Simulation summary

According to DFT (r2SCAN), LiGe₃SbTe₅ (space group R3m, no. 160) (temperature: 600, doping: 19) has an n-type complexity factor N_v*K* at 600 K and n = 10¹⁹ cm⁻³ of 0.9, a peak σS² along the most favorable axis relative to σS² along the least favorable axis at equal n-type doping (600 K) of 2.9, a N_v*K* for 10¹⁹ holes/cm³ at T = 600 K of 2.5, a p-type PF_best/PF_worst at 600 K and the optimal doping for the best axis of 1.8 and a two-signed Seebeck coefficient S (T = 600 K) of 0.0 μV/K.